Computed values

wurtzite GaN with Zr on 12.5% of the cation sites and compensating vacancies on 4.17% of the cation sites, stress-free, one quasi-random Ga40Zr6N48 cell by r²SCAN (remark: not checked against measurements) => static dielectric tensor component ε$_{11}$ = ε$_{22}$ at constant strain (3 ∥ c) 10.51, ε$_{zz}$ (static, z ∥ c) at constant strain 14.93
reaction 3 Al(C2H5)3(g) + RhF6(g) → RhAl(s) + 2 AlF3(g) + 9 C2H4(g) + 9/2 H2(g) by ωB97M-V with measured sublimation enthalpies and rev-vdW-DF2's formation energy of the solid (remark: this method missed its lab check) => heat of reaction at 298 K (ΔH) -12.76 eV
boron segregated at the Ru(0001)∥N-terminated WC-type TaN(0001) coincidence interface, most stable site, one solute atom per 1.01 nm², matched at 16:13 surface cells, rotated by 13.9°, TaN strained by 2.2% and 2.2% by r²SCAN (remark: an idealized interface, with no sites tried inside the TaN) => nearest N neighbour distance from the B solute 1.40 angstrom, Q$_{Bader}$(B solute) 0.90 e, volume of the Voronoi polyhedron around the B solute 11.7 Å³
wurtzite-structure Al$_{0.67}$Sc$_{0.33}$N containing 4.17 at.% magnesium and 4.17 at.% hafnium relative to total cations, stress-free, one quasi-random Al28Sc16Hf2Mg2N48 cell, single domain by GGA-PBEsol (remark: not checked against measurements) => second-order elastic constant C11 282 GPa, second-order elastic constant C12 148 GPa, second-order elastic constant C13 134 GPa, second-order elastic constant C33 160 GPa, second-order elastic constant C44 96 GPa
amorphous In-Ga-Zn oxide (In:Ga:Zn = 3:2:1), O atom (bonded to 2 In, 1 Ga and 1 Zn; 3.71 Å from the defect) at an O vacancy (charge 0; the missing O was bonded to 3 In and 1 Ga; nearest metals Ga at 1.4 Å, In at 1.8 Å, In at 2.3 Å, In at 2.9 Å and Ga at 3.7 Å) by r²SCAN (remark: not checked against measurements; a learned potential made the glass; the structure isn't a minimum in HSE06; with the core hole its sign may differ) => ΔE$_B$(O 1s, initial state) with respect to the pristine-film O average 0.26 eV, initial-state ΔBE(O 1s) vs. the same atom without the defect -0.12 eV
adsorbate-free Ru(0001), surface Ru atom (bonded to 9 Ru, and to Si of the adsorbate; level with the adsorbate-free surface's top heavy atom; one of 3 alike) beside the adsorbed product of the step SiH2Cl* → SiH2* + Cl* (earlier: SiH2Cl2 dissociates at its bond to Cl), coverage 0.99 per nm² by r2SCAN on r2SCAN+rVV10 geometries (remark: two H had left the Si atom beforehand, which the equation doesn't show; the product may have lower forms) => initial-state Bader charge of Ru (no core hole) -0.25 e, Q$_{Bader}$ of Ru (final state, incl. core-hole charge) -0.50 e, range (max − min) of Ru 3d5/2 shifts over like atoms in the initial-state approximation 0.08 eV
amorphous In-Ga oxide (In:Ga = 3:1), H atom (neighbours Ga at 1.63 Å (which has 3 O), In at 2.03 Å (5 O); nearest O at 2.67 and 2.78 Å) at an O vacancy holding one H (charge +1; as H on metal; the missing O was bonded to 3 In and 1 Ga; nearest metals Ga at 1.7 Å, In at 2.2 Å, In at 2.5 Å, Ga at 3.3 Å and In at 3.4 Å) by HSE06 on r2SCAN geometries (remark: such values missed their lab check, which had only other elements; a learned potential made the glass) => ²H NMR quadrupolar coupling parameter C_Q 0.070 MHz, quadrupolar asymmetry 0.32
the gas-phase reaction Al(CH3CH(CH3)O)(N(CH3)2)2 → AlH(CH3CH(CH3)O)(N(CH3)2) + CH3NCH2 by r2SCAN+rVV10//PBE0-D3(BJ) (remark: not checked against measurements) => heat of reaction, ΔH, at 298 K 170.4 kJ mol⁻¹
fluorinated monoclinic HfO2(-111), with 18.3 F per nm², surface F atom (bonded to Hf; 0.5 Å below the adsorbate-free surface's top heavy atom) beside intact adsorbed RuO4, coverage 0.76 per nm² by HSE06 ΔSCF on r2SCAN+rVV10 geometries (remark: its lab check passed, but had no case like this; the surface is metastable, as it has a lower form; a bond of the surface opens) => fluorine 1s ionisation energy referred to the adsorbate-free surface's vacuum level after calibration against a single measured line 691.16 eV
Ta2Be (space group I4/mcm), (100) top surface, current along [001], single crystal with fully diffuse surfaces by r2SCAN + a Boltzmann size-effect model (remark: not checked against measurements; its bulk resistivity comes from a calculation that missed its lab check) => ρ$_{film}$ (5 nm, 295 K) 29.0 μΩ cm, ρ$_{film}$ (10 nm, 295 K) 25.8 μΩ cm, ρ$_{film}$ (20 nm, 295 K) 24.2 μΩ cm
gallium mononitride (GaN), P-for-Ga substitution, charge +2, no free-carrier scattering, 1e20 defects/cm³, averaged over directions by r2SCAN + T-matrix and Boltzmann transport (remark: this method missed its lab check on dopants that give free carriers; the defect's scattering is probably a little low) => lattice thermal conductivity at 300 K with a boundary scattering length of 20 nm 16.3 W/mK, lattice thermal conductivity at 300 K with a boundary scattering length of 100 nm 37.0 W/mK, lattice thermal conductivity at 300 K with a boundary scattering length of 1000 nm 78.8 W/mK
Tl-substituted β-Ga$_2$O$_3$ (C2/m, Tl on Ga sites, Tl/(Tl+Ga) = 8.33 at.%, 3.2×10²¹ cm⁻³), periodic array of neutral dopants, site beside 6 O, at the undoped r2SCAN lattice, site symmetry m, no spin-orbit coupling by LAK on r2SCAN geometries (remark: not checked against measurements) => valence-band shift ΔE$_v$ relative to the undoped crystal, aligned at the host cores -0.008 eV, remaining spectral weight at the top of the valence band 77 %, Tl character of the VBM 2.1 %, change in CBM energy due to doping, with the host atom cores as reference -0.308 eV, spectral weight P$_{Km}$(k) of the conduction band edge state 93 %, Tl contribution to the conduction band minimum 17 %
Si(100)-(2×1) with one OH and one H on each dimer, all OH on the same side of the dimer row, after replacing 3.4 OH per nm² by Cl, reaction OH(surface) + 1/2 Cl2(g) → Cl(surface) + 1/2 O2(g) + 1/2 H2(g), 1.18 nm² cell by rev-vdW-DF2//r2SCAN+rVV10 (remark: r2SCAN+rVV10 missed its lab check on metals) => cumulative average reaction energy up to this coverage, starting from zero 1.36 eV
rutile tin(IV) oxide (space group P4$_2$/mnm), C-for-O substitution, charge +2, atom: O with 1 C at 1.28 Å and 2 Sn at 2.14 to 2.43 Å, 1.3 Å from the defect by HSE06 ΔSCF on r2SCAN geometries (remark: such values missed their lab check) => change in oxygen 1s binding energy from its perfect-crystal value 2.91 eV
Ti substituting for one Ta atom at a depth of 3.3 Å in Si-terminated TaSi$_2$(10$\bar{1}$2) by RPBE on rescaled rev-vdW-DF2 geometries (remark: the same calculation in rev-vdW-DF2 missed its lab check on pure metals) => substitution energy of Ti for Ta relative to bulk Ti and bulk Ta -0.25 eV, ΔE$_{seg}$ (this site minus the equivalent site at 4.2 Å depth) -0.08 eV
NH$_2$/NH-terminated a-Si$_3$N$_4$ (4.3 NH$_2$ nm⁻², 4.3 NH nm⁻²), etch step (*N)3Si(NH2) + HF(g) + NH3(g) → (*N)2SiF(NH2) + *NH + NH3(g) (HF breaking the Si-N back bond, with NH3 as the proton's relay), at the Si that starts bonded to N at 1.72, N at 1.75, N at 1.77 and N at 1.77 Å, whose 1.77 Å bond breaks, 1.16 nm² cell by transition-state theory on RPBE//r2SCAN+rVV10 (remark: r2SCAN+rVV10 missed its lab check on barriers; its edge-sharing tetrahedra may be unusually reactive; one patch of a glass that a learned potential made; one site of one small amorphous model; the surface is metastable, as it has a lower form) => log10 of the rate constant in s⁻¹ for passage from the adsorbed state through the TS at 25 °C -23.8, log10 of the rate constant in s⁻¹ for passage from the adsorbed state through the TS at 250 °C -8.9, log10 of the rate constant in s⁻¹ for passage from the adsorbed state through the TS at 600 °C -0.9
Al(CH3)Cl2 adsorbed on Rh(211) by rev-vdW-DF2 (remark: this method missed its lab check on binding energies; some starts fell apart, so it may be short-lived) => ΔG$_{ads}$ (harmonic approximation, 200 °C, 10 Pa) -1.43 eV, ΔG$_{ads}$ (harmonic approximation, 300 °C, 10 Pa) -1.15 eV, ΔG$_{ads}$ (harmonic approximation, 400 °C, 10 Pa) -0.88 eV
bixbyite diindium trioxide, Ca-for-In substitution, in its lowest form at each charge by HSE06 (remark: not checked against measurements) => ΔV$_{rel}$ (q = -1, E$_F$ = E$_V$) 5.6 Å³, defect relaxation volume in charge state -1 at E$_F$ = E$_{CBM}$ -0.3 Å³, biaxial strain coefficient of the formation energy ((001) plane, tensile strain positive) in charge state -1, Fermi energy at the valence-band maximum -62 meV/%, strain derivative of the defect formation energy for uniaxial stress along [110] (tensile strain positive), charge state -1, E$_F$ at the VBM, minimum over defect orientations -27 meV/%, max. dE_f/dε over orientations (uniaxial stress ∥ [110], tensile ε > 0, q = -1, E$_F$ = E$_{VBM}$) -15 meV/%
argon–xenon neutral-atom pair in isolation, lowest electronic state found, positive if the Xe end is positive by scalar-relativistic r2SCAN => net electric dipole at a pair distance of 2 Å -1.98 D, net electric dipole at a pair distance of 2.2 Å -1.38 D, net electric dipole at a pair distance of 2.4 Å -0.92 D, net electric dipole at a pair distance of 2.6 Å -0.60 D, net electric dipole at a pair distance of 2.8 Å -0.39 D, net electric dipole at a pair distance of 3 Å -0.25 D
Si dangling bond with two Si back bonds and one O back bond near the Si(001)/HfO$_2$ interface after Cl addition, 0.6 Å into the Si from interface 2, the lower (001) face of Si against HfO2 by HISS (remark: one site in one model; the site was built around H, so may be tight; a lower structure may be missing; not checked against measurements) => passivation energy relative to Cl$_2$ molecules (negative if exothermic) with the Fermi level at Si midgap -2.95 eV, reaction energy for passivation by HCl with release of 1/2 H$_2$ (E$_F$ at Si mid-gap, negative = exothermic) -1.93 eV
bare Mo(110), reaction [CH2O]* + Mo(NtBu)2(NMe2)2 → NMe2* + [CH2O]Mo(NtBu)2(NMe2)* (Mo(NtBu)2(NMe2)2 = bis(tert-butylimido)bis(dimethylamido)molybdenum) at a full inhibitor layer of trimethoxy(propyl)silane (bound by Si(nPr)(OMe)3 → SiC5H13O2* + CH2O* + ½ H2; 2.0 per nm²), less one molecule per cell,, 1.54 nm² cell, gas at 10 Pa by transition-state theory on optB88-vdW//r2SCAN+rVV10 (remark: not checked against measurements; the product can fall back, so it assumes a further step that takes 1 s; with estimated vibrations) => log₁₀ of the net reaction rate per surface site (s⁻¹) at 150 °C, side reactions ignored -4.0, log₁₀ of the net reaction rate per surface site (s⁻¹) at 250 °C, side reactions ignored -6.3, log₁₀ of the net reaction rate per surface site (s⁻¹) at 350 °C, side reactions ignored -8.4
anatase cell of 8 TiO$_2$ units with 4 Ga and 4 Ta occupying Ti positions, lowest arrangement found, stress-free by r2SCAN+rVV10 (remark: this method missed its lab check; these methods wrongly put other TiO2 phases below rutile) => ΔE vs. rutile 66.6 meV per formula unit
delta-Ni$_3$Sb, with the a axis shorter than b by RPBE (remark: not checked against measurements) => G/A (ballistic) across (001) 0.802 ×10¹⁵ S/m², G/A (ballistic) across (100) 0.928 ×10¹⁵ S/m², G/A (ballistic) across (010) 0.686 ×10¹⁵ S/m², G/A (ballistic) across (110) 0.867 ×10¹⁵ S/m², G/A (ballistic) across (101) 0.905 ×10¹⁵ S/m², G/A (ballistic) across (011) 0.738 ×10¹⁵ S/m²
amorphous In-Ga-Zn oxide (In:Ga:Zn = 2:3:1), Ga atom (with a share of the trapped electrons; neighbours O at 1.87, 1.88 and 1.99 Å; nearest metal Ga at 2.65 Å; 2.61 Å from the defect) at an O vacancy holding one H (charge -1; as H on metal; the missing O was bonded to 1 In and 2 Ga; nearest metals Ga at 2.0 Å, In at 2.1 Å, Ga at 2.2 Å, Ga at 2.6 Å and Ga at 3.4 Å) by r²SCAN (remark: a learned potential made the glass; it may ionize in a larger cell; metals trap two of the electrons, and in HSE06 such forms are almost never as stable as charge +1) => defect-induced increase in the s-electron population of the atom's sphere 0.17